Computed values

InZn4Ba2Ge3 (P-4m2, tetragonal), neutral Zn monovacancy (V_Zn) (site 1 of 3), 30-atom cell, chemical potentials of the pure elements
functional: PET-OMat-S (machine-learned potential)
formation energy E_f: 0.83 eV

B4PAsBiSb (Pm)
functional: PET-OMAD-S (machine-learned potential)
bulk modulus K: 115 GPa